First-principles data

Q: What does DFT (r2SCAN) give for neutral interstitial lithium ($\mathrm{Li_{i}}$) in orthorhombic MgCu$_{2}$O$_{4}$ (space group Imma, orthorhombic) (simulation box of 28 atoms)?
A: The maximum host-atom displacement is 1.668 Å.

Q: What does DFT (r2SCAN) give for a two-dimensional crystal of monoclinic ordered TaWS$_{3.5}$Se$_{0.5}$ (space group Cm, monoclinic) (1L)?
A: The theoretical band gap is 0.2 eV.

Task: estimate the r2SCAN+D3(BJ)-ATM result for lanthanum on the yttrium site (LaY) (8-fold site) in orthorhombic Y$_{3}$TaO$_{7}$ (space group Cmcm, orthorhombic) (1/12 substitution) (remark: doubtful: it includes the strain energy of another functional's geometry).
Answer: ΔE$_{sub}$ -0.1 eV

Q: What does hybrid DFT (HSE06) give for tetragonal ordered In$_{0.4}$Al$_{0.6}$N (space group I-4m2, tetragonal)?
A: The theoretical widest gap in the density of states around E$_{F}$ is 2.625 eV and the theoretical energy of the lowest unoccupied state relative to the highest occupied state is 2.625 eV.

Task: estimate the BEEF-vdW result for the neutral oxygen vacancy (VO) in orthorhombic Fe$_{2}$Zn$_{2}$OTe$_{3}$ (space group P222$_{1}$, orthorhombic) (32-atom host supercell, chemical potentials taken from the elemental phases) (remark: doubtful: it includes the strain energy of another functional's geometry).
Answer: defect formation enthalpy ΔH$_{f}$ 2.3 eV

Task: estimate the SevenNet-0 (machine-learned potential) result for the (010) surface of MgZnS2 (space group Pnma) (5.5 Å film).
Answer: surface formation energy 0.7 J/m²

Q: What does MACE-MPA-0 (machine-learned potential) give for K substituting for Sr in SrCa7 (space group Fm-3m) (1 in 4)?
A: The ΔE$_{sub}$ is 0.6 eV.

Q: What does DFT (r2SCAN) give for a neutral Hf vacancy in HfZrC (space group P3m1) (27-atom cell, from the pure elements)?
A: The defect formation enthalpy ΔH$_{f}$ is 4.8 eV.

Q: What does OFR2 give for copper on the iridium site ($\mathrm{Cu_{Ir}}$) in cubic V$_{6}$IrNi (space group Pm-3, cubic) (1/4 substitution)?
A: The electronic density of states near the Fermi level (within about 0.4 eV) is 1.110 states/eV per atom.

Q: What does r2SCAN-L give for palladium on the niobium site (PdNb) in rhombohedral LiNbO$_{3}$ (space group R3c, rhombohedral) (1/8 substitution) (remark: doubtful: it includes the strain energy of another functional's geometry)?
A: The ΔE$_{sub}$ is 10.2 eV.

Q: What does DFT (r2SCAN) give for the neutral titanium vacancy (VTi) in cubic Ba$_{2}$TiFeO$_{6}$ (space group Fm-3m, cubic) (40-atom host supercell, chemical potentials taken from the elemental phases) (remark: doubtful)?
A: The defect formation enthalpy ΔH$_{f}$ is 11.3 eV.

Task: estimate the hybrid DFT (HSE06) result for a neutral Si vacancy (site 5 of 6) in Ir3Ni5Si8 (space group Cm) (32-atom cell).
Answer: electronic density of states near the Fermi level (within about 0.4 eV) 0.204 states/eV per atom